DFT results

CrTiSiO5 (C2/c) by r²SCAN+U → D_calc 3.84 g/cm3
CsBi(SO4)2 (P321) by r²SCAN+rVV10 → D_calc 4.44 g/cm3, energy relative to competing phases 21 meV per atom, cohesion energy 4.38 eV per atom
Cl2Co (No. 164) by r²SCAN+rVV10 → D_calc 3.52 g/cm3, energy relative to competing phases -230 meV per atom, cohesion energy 3.61 eV per atom [expt.: Cl2Co (R-3m): cohesive energy 3.47 eV per atom; Cl2Co (hexagonal, R-3m): density 3.36 g/cm³ (298 K)]
MnO6P2 (No. 121) by r²SCAN → D_calc 1.94 g/cm3, energy relative to competing phases 50 meV per atom, cohesion energy 5.27 eV per atom [expt.: MnO6P2 (amorphous): density 2.92 g/cm³ (melt-quenched glass)]
BaO6RaZr2 (No. 123) by r²SCAN → D_calc 7.06 g/cm3, energy relative to competing phases 0 meV per atom, cohesion energy 6.75 eV per atom
BaGd2O4 (No. 63) by r²SCAN → D_calc 7.45 g/cm3, energy relative to competing phases 41 meV per atom, cohesion energy 6.50 eV per atom
MnRh2Zr (No. 225), NSP calculation by r²SCAN → D_calc 9.70 g/cm3, cohesion energy 4.91 eV per atom, D(E_F) 3.04 per eV per atom
Cd(OH)2·4H2O (No. 1) by r²SCAN+rVV10 → D_calc 2.64 g/cm3, cohesion energy 3.52 eV per atom
LiLa2MoO6 (P21/c) by r²SCAN+U → D_calc 6.27 g/cm3, energy relative to competing phases -1 meV per atom
In3O4F (C2/m) by r²SCAN+rVV10 → D_calc 7.33 g/cm3, energy relative to competing phases 126 meV per atom, cohesion energy 4.48 eV per atom
AlCsF3 (No. 107) by r²SCAN → D_calc 3.62 g/cm3, cohesion energy 4.43 eV per atom
Lu2O4Zn (No. 227) by r²SCAN → D_calc 8.48 g/cm3, energy relative to competing phases 140 meV per atom, cohesion energy 6.16 eV per atom
BaCe3Cl4O4 (No. 99) by r²SCAN+D3 → D_calc 5.47 g/cm3, D(E_F) 0.95 per eV per atom
B4RuW (No. 187) by GGA-PBE → D_calc 9.79 g/cm3, energy relative to competing phases 4 meV per atom, cohesion energy 7.00 eV per atom, D(E_F) 0.35 per eV per atom
Cl6K2Ni (No. 166) by r²SCAN+rVV10 → D_calc 2.74 g/cm3, energy relative to competing phases 22 meV per atom, cohesion energy 3.08 eV per atom
MgMnO6V4 (No. 156) by r²SCAN+U → D_calc 5.17 g/cm3, energy relative to competing phases 43 meV per atom